First-principles data

When InGaAl2N4 in P-42m (+2% biaxial strain in the (001) plane, other dimensions held) is calculated with DFT (r2SCAN), the nearest-neighbor distance averaged over all atoms is 1.970 Å, the smallest first-neighbour distance of indium is 2.141 Å and the longest In bond length in the first coordination shell is 2.141 Å.
When InCu₂Sn₄ in R3̄m ((112̄0) biaxial strain, ε∥ = +2%, ε⊥ = 0) is calculated with DFT (r2SCAN), the nearest-neighbor distance averaged over all atoms is 2.779 Å, the smallest first-neighbour distance of indium is 2.856 Å and the longest In bond length in the first coordination shell is 3.184 Å.
We ran DFT (r2SCAN) on TlHF₂ in R3̄m (uniaxial strain ∥ [0001]: +1%, transverse dimensions constant) and found that its nearest-neighbor distance averaged over all atoms is 1.556 Å, its smallest first-neighbour distance of thallium is 2.808 Å and its longest Tl bond length in the first coordination shell is 2.808 Å.
We ran DFT (r2SCAN) on Pt₃Al in Pm3̄m (uniaxial strain ∥ [111]: -2.25%, transverse dimensions constant) and found that its nearest-neighbor distance averaged over all atoms is 2.709 Å, its smallest first-neighbour distance of platinum is 2.709 Å and its longest Pt bond length in the first coordination shell is 2.750 Å.